Ba2EuSbO6 (Fm-3m): theory against experiment

Density: expt.: 6.996 g/cm³ | calculated: r2SCAN 6.93 g/cm³
Lattice constant a: expt.: 8.489 Å | calculated: RPBE 8.677 Å; r2SCAN+D4 8.496 Å; HSEsol 8.423 Å; r2SCAN+D3 8.489 Å; r2SCAN+rVV10 8.485 Å; PBEsol 8.477 Å; LDA 8.396 Å; revPBE 8.653 Å; PBE+D3 8.534 Å; r2SCAN0 8.463 Å; r2SCAN 8.514 Å; PBE 8.591 Å
Static dielectric constant: expt.: 16.3 (at 1 MHz) | calculated: PBE0 22.9; HSE06 23.2; B3LYP 24.1